r2SCAN+rVV10 run on the (110) surface of rutile (P42/mnm) TiO2, with water at a chemical potential of -1.5 eV from a free molecule's energy at 0 K, lowest termination found (remark: not checked against measurements) finished: surface energy = 0.89 J/m², water coverage = 0 H2O per nm²